Computed values

orthorhombic gallium aluminum arsenide GaAl$_{7}$As$_{8}$ (Pmm2) by SCAN (remark: doubtful) -> conduction-band effective mass 0.34 mₑ